formula  case  functional  remark  shift in adsorption energy vs. the clean surface (positive if weaker) [eV]
H<sub>2</sub> on acac-precovered Ru(0001) (1.9 acac/nm²)  1.59 nm² cell, acac: acetylacetonate  r2SCAN+rVV10//rev-vdW-DF2  the same calculation in rev-vdW-DF2 missed its lab check on clean surfaces; an adsorbed state may be short-lived; it may split as it lands; the clean surface's cell may differ in width  0.13